Computed values

According to r²SCAN, Ba<sub>2</sub>CaSe<sub>3</sub> (P-3m1) has a hole mass (harmonic mean over directions) of 0.545 m_e.
According to GGA-PBEsol, MgH<sub>4</sub>O<sub>2</sub>I<sub>2</sub> (C2/m) has a hole mass (harmonic mean over directions) of 0.938 m_e.